Compound; Case; Functional; Remark; σ_surf along the 5.71 Å cell vector (tension-positive convention) [N/m]; Surface stress perpendicular to the 5.71 Å cell edge (tensile positive) [N/m]; Surface shear stress magnitude along the 5.71 Å cell vector [N/m]
free-standing (101) slab of nonpolar orthorhombic (Pbcn) HfO2 with 8 cation layers; orientation given for a 4.9 × 5.7 × 5.2 Å bulk cell, each surface carrying 3 adsorbed H2O per 41 Å²; r2SCAN+rVV10; not checked against measurements; 0.01; -0.40; 0.34